Calculations on InSiTe3 (P-31m, #162) with HSE06 + spin-orbit coupling yield a thermoelectric power of the undoped crystal parallel to the a axis at 600 K of 77 μV K⁻¹, a thermoelectric power of the undoped crystal parallel to the a axis at 900 K of -64 μV K⁻¹, a Seebeck coefficient along c at zero doping and T = 600 K of -506 μV K⁻¹ and a Seebeck coefficient along c at zero doping and T = 900 K of -318 μV K⁻¹.